surface-hydroxylated m-HfO2(-111) (2.3 OH_t and 2.3 OH_br per nm²), Ru atom (in C8H10O2Ru; bonded to 6 C, and to O of the surface) of the adsorbed product of the step Ru(dmbd)(CO)3 → Ru(dmbd)(CO)2* + CO (dmbd = 2,3-dimethylbutadiene), adsorbed at a surface density of 0.76 × 10¹⁴ per cm² by HSE06 ΔSCF on r2SCAN+rVV10 geometries (remark: not checked against measurements; the product may have lower forms; less sure for a transition metal in a compound) → core-level Ru 3d5/2 binding-energy shift (relative to Ru bonded to 7 C in gaseous Ru(dmbd)(CO)3) -1.02 eV